Simulation summary

the aqueous cleavage of the Si-O bond of Si(OH)3-OSiH3 (a cluster model of SiO2) by HF2⁻, 1 further explicit water, etchant at 1 mol/L, associative path by r2SCAN-D4/SMD//B3LYP-D4 (remark: this method missed its lab check; with so few waters the separated reactants lie too high, so the etchant seems too reactive) => Gibbs energy of activation at 25 °C taken as the largest increase from the reactants or any preceding minimum 37.5 kJ/mol, log10 of the reaction rate per bond in 1/s from the Eyring equation at 25 °C with 1 M etchant 6.2
reaction of the silicon oxynitride model cluster SiF₃-OSi(NH₂)₃ with aqueous HF₂⁻ to break the Si–O bond, 3 additional explicit water molecules, 1 M etchant, associative mechanism, second alternative to the lowest pathway found by ωB97M-V/SMD//B3LYP-D4 (remark: this method missed its lab check; rough, as a constrained structure stands in for a saddle) => Gibbs energy of activation at 25 °C taken as the largest increase from the reactants or any preceding minimum 64.3 kJ/mol
aqueous-phase scission of the silicon–oxygen bond in Si(OSiH₃)F₂-OSiH₃ (a molecular model for SiO₂) by HF, plus 4 explicit H2O, etchant conc. 1 M, proceeding associatively by LC-ωPBE-D3(BJ)/SMD//B3LYP-D4 (remark: this method missed its lab check) => Gibbs energy of activation at 25 °C taken as the largest increase from the reactants or any preceding minimum 48.2 kJ/mol, log10 of the reaction rate per bond in 1/s from the Eyring equation at 25 °C with 1 M etchant 4.3
aqueous-phase scission of the vanadium–oxygen bond in VO(OH)₂-OVO(OH)₂ (a molecular model for V₂O₅) by HF, 3 additional explicit water molecules, 1 M etchant, pathway in which the metal first binds the incoming group by r2SCAN-D4/SMD//B3LYP-D4 (remark: this method missed its lab check; the metal has fewer neighbors than in many solids, so may react far more easily than its film; the metal may hold too few waters; ωB97M-V's barriers on metals are below measured ones; forms with a further bridge, which can be much lower, were left out) => Gibbs energy of activation at 25 °C taken as the largest increase from the reactants or any preceding minimum 58.9 kJ/mol, log10 of the reaction rate per bond in 1/s from the Eyring equation at 25 °C with 1 M etchant 2.5
reaction Si(OSiH₃)(OH)₂-OSiH₃ + HF + CH3COOH (aq, Si-O cleavage, SiO₂ cluster model), 1 M pre-complexed etchant, +3 explicit H2O, associative route by ωB97M-V/SMD//B3LYP-D4 (remark: this method missed its lab check) => Gibbs energy of activation at 25 °C taken as the largest increase from the reactants or any preceding minimum 54.3 kJ/mol, log10 of the per-bond transition state theory rate in s⁻¹ at 25 °C with 1 M preformed etchant complex 3.3
aqueous cleavage of the Si-C bond of Si(OH)3-CH2OH (a cluster model of a low-k film, as made or after a plasma) by water, in neat water with 3 additional explicit waters, associative route by ωB97M-V/C-PCM//B3LYP-D4 (remark: this method missed its lab check) => Gibbs energy of activation at 25 °C taken as the largest increase from the reactants or any preceding minimum 166.4 kJ/mol, log10 k (Eyring, per bond, k in s⁻¹, 25 °C, pure water) -16.4
Si-Si scission by F⁻(aq) (Si model cluster: SiH₂(OH)-SiH₃), plus 3 explicit H2O, etchant conc. 1 M, proceeding associatively by LC-ωPBE-D3(BJ)/SMD//B3LYP-D4 (remark: this method missed its lab check) => Gibbs energy of activation at 25 °C taken as the largest increase from the reactants or any preceding minimum 70.6 kJ/mol, log10 of the reaction rate per bond in 1/s from the Eyring equation at 25 °C with 1 M etchant 0.4
F⁻-induced Si–O bond scission in Si(CH₃)₂(OH)–OSiH₃ (low-k SiCOH cluster model) in aqueous solution, plus 3 explicit H2O, etchant conc. 1 M, proceeding associatively by ωB97M-V/C-PCM//B3LYP-D4 (remark: this method missed its lab check) => Gibbs energy of activation at 25 °C taken as the largest increase from the reactants or any preceding minimum 73.6 kJ/mol, log10 of the reaction rate per bond in 1/s from the Eyring equation at 25 °C with 1 M etchant -0.1
the aqueous cleavage of the Si-Si bond of SiH2(OH)-Si(OH)3 (a cluster model of silicon) by HF, 3 further explicit waters, etchant at 1 mol/L, associative path by PBE0-D3(BJ)/SMD//B3LYP-D4 (remark: this method missed its lab check) => overall free-energy barrier ΔG‡ (25 °C, largest climb from the reactants or any earlier minimum, even an off-pathway one) 89.7 kJ/mol, log10 of the reaction rate per bond in 1/s from the Eyring equation at 25 °C with 1 M etchant -2.9
aqueous cleavage of the Ge-S bond of Ge(OH)3-SGeH3 (a cluster model of sulfur-passivated germanium) by HF2⁻, plus 3 explicit H2O, etchant conc. 1 M, proceeding associatively by ωB97M-V/SMD//B3LYP-D4 (remark: this method missed its lab check) => Gibbs energy of activation at 25 °C taken as the largest increase from the reactants or any preceding minimum 62.4 kJ/mol, log10 of the reaction rate per bond in 1/s from the Eyring equation at 25 °C with 1 M etchant 1.9, decimal logarithm of the second-order Eyring rate coefficient per bond in dm³ mol⁻¹ s⁻¹ at 25 °C and infinite dilution 1.9
H₂PO₄⁻-mediated Zr–O bond scission in the ZrO₂ model cluster Zr(OH)₃-OZr(OH)₃ in water, 3 additional explicit water molecules, 1 M etchant, pathway in which the metal first binds the incoming group by ωB97M-V/SMD//B3LYP-D4 (remark: this method missed its lab check; the metal has fewer neighbors than in many solids, so may react far more easily than its film; the metal may hold too few waters; ωB97M-V's barriers on metals are below measured ones; forms with a further bridge, which can be much lower, were left out) => Gibbs energy of activation at 25 °C taken as the largest increase from the reactants or any preceding minimum 54.0 kJ/mol, log10 of the reaction rate per bond in 1/s from the Eyring equation at 25 °C with 1 M etchant 3.3
wet chemical oxidation of the Ge-S bond in GeS₂ (cluster model GeH₂(OH)-SGeH₃) by aqueous Br₂, extra explicit H2O: 3, etchant: 1 mol/L, reaction type: multistep oxidation by ωB97M-V/SMD//B3LYP-D4 (remark: this method missed its lab check; the vibrations don't confirm a saddle; B3LYP-D4 and ωB97M-V disagree, so the saddle may be misplaced) => Gibbs energy of activation at 25 °C taken as the largest increase from the reactants or any preceding minimum 31.2 kJ/mol, log10 of the reaction rate per bond in 1/s from the Eyring equation at 25 °C with 1 M etchant 7.3, decimal logarithm of the second-order Eyring rate coefficient per bond in dm³ mol⁻¹ s⁻¹ at 25 °C and infinite dilution 7.3
the aqueous cleavage of the Al-O bond of Al(OH)2(H2O)-OSi(OH)3 (a cluster model of a silicate of Al) by Cl⁻, 3 further explicit waters, etchant at 1 mol/L, a path on which the metal first binds the new group by ωB97M-V/SMD//B3LYP-D4 (remark: this method missed its lab check; the metal has fewer neighbors than in many solids, so may react far more easily than its film; the metal may hold too few waters; ωB97M-V's barriers on metals are below measured ones; forms with a further bridge, which can be much lower, were left out) => Gibbs energy of activation at 25 °C taken as the largest increase from the reactants or any preceding minimum 55.4 kJ/mol, log10 of the reaction rate per bond in 1/s from the Eyring equation at 25 °C with 1 M etchant 3.1
acid hydrolysis of the Ga–As bond in the GaAs cluster model Ga(OH)₂(H₂O)-AsH₂ by aqueous H₃O⁺, hydrolytic pathway, 1 M etchant, 2 added explicit waters by ωB97M-V/C-PCM//B3LYP-D4 (remark: this method missed its lab check; the metal has fewer neighbors than in many solids, so may react far more easily than its film; the metal may hold too few waters; ωB97M-V's barriers on metals are below measured ones) => Gibbs energy of activation at 25 °C taken as the largest increase from the reactants or any preceding minimum 87.1 kJ/mol, log10 of the reaction rate per bond in 1/s from the Eyring equation at 25 °C with 1 M etchant -2.5
aqueous-phase scission of the titanium–oxygen bond in Ti(OH)₃-OTi(OH)₃ (a molecular model for TiO₂) by H₃PO₄, 3 additional explicit water molecules, 1 M etchant, pathway in which the metal first binds the incoming group by LC-ωPBE-D3(BJ)/SMD//B3LYP-D4 (remark: this method missed its lab check; rough, as its top isn't a saddle; B3LYP-D4 and ωB97M-V disagree, so the saddle may be misplaced; the metal has fewer neighbors than in many solids, so may react far more easily than its film; the metal may hold too few waters; ωB97M-V's barriers on metals are below measured ones; forms with a further bridge, which can be much lower, were left out) => Gibbs energy of activation at 25 °C taken as the largest increase from the reactants or any preceding minimum 40.9 kJ/mol, log10 of the reaction rate per bond in 1/s from the Eyring equation at 25 °C with 1 M etchant 5.6
aqueous cleavage of the Si-O bond of Si(OH)-O at a corner of the prism Si6O9, on the edge between its two triangles, whose other corners bear H (a cluster model of SiO2) by HF with H3O⁺, 1 M pre-complexed etchant, +3 explicit H2O, associative route by LC-ωPBE-D3(BJ)/SMD//B3LYP-D4 (remark: this method missed its lab check) => Gibbs energy of activation at 25 °C taken as the largest increase from the reactants or any preceding minimum 70.9 kJ/mol, log10 of the per-bond transition state theory rate in s⁻¹ at 25 °C with 1 M preformed etchant complex 0.4